Simulation summary

crystal	space group	case	functional	result
defect chalcopyrite ZnGa2S4	-	+1% strain along [100], no Poisson relaxation	PET-OMAD-S (machine-learned potential)	E(ε) − E(0) 0.439 meV atom⁻¹; uniaxial tensile stress (negative in compression) 0.681 GPa
SnGe5	C2/m	-	PBE	a 13.86 Å; length of lattice vector b 4.185 Å; c-axis length 11.82 Å; mass per unit volume 5.161 g/cm^3; mean nearest-neighbor separation 2.521 Å; lattice parameter β (conventional cell) 115.2 °